Simulation summary

| compound | space group | system | functional | bond length r(C–O) in the defect centre [angstrom] |
|---|---|---|---|---|
| ordered Hf0.5Zr0.5O2 | Pc | C-La pair (CO–LaZr), orthorhombic (polar), (001) planes occupied alternately by Hf and Zr, defect charge -1, O site with CN = 4, C1 local symmetry | HSE06 at r2SCAN's lattice | 1.544 |